Simulation summary

low-density a-InGaZnO4 (ρ = 4.75 g/cm³), O atom (neighbours Ga at 1.83 Å (which has 4 O), Ga at 1.87 Å (4 O), Zn at 2.02 Å (4 O); 2.53 Å from the defect) at an O vacancy holding one H (charge -1; as H on metal; the missing O was bonded to 2 In and 1 Zn; nearest metals In at 2.1 Å, In at 2.1 Å, Zn at 2.2 Å, Zn at 2.7 Å and Zn at 3.6 Å); HSE06 on r2SCAN geometries (remark: such values missed their lab check; a learned potential made the glass; metals trap two of the electrons, and in HSE06 such forms are almost never as stable as charge +1); ¹⁷O QCC (C_Q) 4.63 MHz; asymmetry parameter η of the electric field gradient tensor 0.58
amorphous multicomponent oxide with In, Ga and Zn cations in a mole ratio of 1:3:2, O atom (bonded to 2 In, 1 Ga and 1 Zn; 2.91 Å from the defect) at an O vacancy holding one H (charge -1; as H on metal; the missing O was bonded to 1 In, 1 Ga and 1 Zn; nearest metals Zn at 1.5 Å, Ga at 1.6 Å, In at 2.4 Å, Ga at 3.1 Å and Zn at 3.3 Å); HSE06 on r2SCAN geometries (remark: such values missed their lab check; a learned potential made the glass; the structure isn't a minimum in HSE06; metals trap two of the electrons, and in HSE06 such forms are almost never as stable as charge +1); ¹⁷O QCC (C_Q) 2.58 MHz
amorphous In-Ga-Zn oxide (In:Ga:Zn = 4:2:3), O atom (bonded to 1 In and 2 Zn at 1.86 to 2.02 Å), defect-free, quenched sample 4; r2SCAN with semicore states (remark: such values missed their lab check; a learned potential made the glass); ¹⁷O QCC (C_Q) 5.04 MHz